Calculated properties

Compound	Symmetry	Case	Functional	Remark	Magnetic moment per atom [μB per atom]	experiment
CrGe	P213	+1.5% biaxial strain in the (001) plane, other dimensions held	rev-vdW-DF2	-	0.52	-
FeMnNi	I4mm	-	DFT-LDA	doubtful	0.19	-
CaNi₄O₈	R3̄m, #166	-	rev-vdW-DF2	-	0.14	-
Sr2RuAlO6	Fm-3m	+0.5% biaxial strain in the (001) plane	r²SCAN	not the ground state	0.30	-
CsFeF₆	R3̄m, #166	-	GGA-PBEsol	-	0.38	-
GdOCl	P4/nmm	-	HSE	-	2.33	-
Ti₂AgAl₃	R3̄m, #166	-	TPSS	-	0.22	-
MoMn₅	C2/m, #12	-	GGA-PBEsol	-	0.81	-
LiMoCl₆	R3̄, #148	-	GGA-PBEsol	-	0.12	-
Cr₂Ni₃Pt₃	Fmmm, #69	-	GGA-PBEsol	-	0.57	-
Pd₄CuIn	P3m1, #156	-	GGA-PBEsol	doubtful	0.05	-
SrMoF6	P312	-	GGA-PBEsol	-	0.25	-
VAu	P4/nmm, #129	P = 4 GPa	r²SCAN	-	0.44	-
ordered Ba₀.₅Ca₀.₅VNiSb₂	C222, #21	-	mBEEF	-	0.35	-
Cd₂MnI₅Cl	Cm, #8	-	rVV10	-	0.56	-
NiPt	R3̄m, #166	under biaxial strain of +2.25% in the (101̄0) plane	HLE17	-	0.51	unstrained NiPt (disordered, Fm-3m): saturation moment per atom = 0.25 μB (disordered, vibrating sample magnetometer)
Sr₂RuGaO₆	Fm3̄m, #225	-	HSE12s	not the ground state	0.30	-
In2MnZnF6	Fm-3m	-2% biaxial strain in the (110) plane	r²SCAN	-	0.50	-
L12 Mn₃Ge	Pm3̄m, #221	+1.2% uniaxial strain parallel to [001]	DFT-LDA	-	1.74	unstrained Mn3Ge (D0_22, I4/mmm): saturation moment per atom = 0.23 μB (298 K, composition Mn3.4Ge)
Cu₂NiSiO₄	P2/m, #10	-1.6% uniaxial strain parallel to [001]	HLE17	-	0.25	-
ordered Sc₂Hf₀.₅Ti₀.₅In₃	I4/mmm, #139	under biaxial strain of +2.25% in the (001) plane, other dimensions fixed	HSE	-	0.30	-
V₂TiS₅Te	P3m1, #156	-	HSE06+D3(BJ)	-	0.23	-
YMn₂Ga₂C	P4/mmm, #123	-	vdW-DF-cx	-	0.27	-
V6ZnAu	Pm-3	-	GGA-PBEsol	-	0.21	-
ordered ReS₀.₅Se₀.₅Te	R3m, #160	-	rVV10	-	0.22	-
EuNi₃	R3̄m, #166	-	PBEsol+U	-	1.71	-
Ir5Co	P4/mmm	-	HSE	-	0.41	-
TaMnCrS₆	Cm, #8	-	rVV10	-	0.65	-
Mn6AlGa2Si3	Immm	-	GGA-PBEsol	-	0.98	-
CoNiZnSn	F4̄3m, #216	-	GGA-PBEsol	-	0.15	-
EuLa₂O₄I	P4/mmm, #123	-	LDA+U	-	0.75	-
NiV	Pm3̄m, #221	using the MoV cell parameters	HSE	-	1.50	-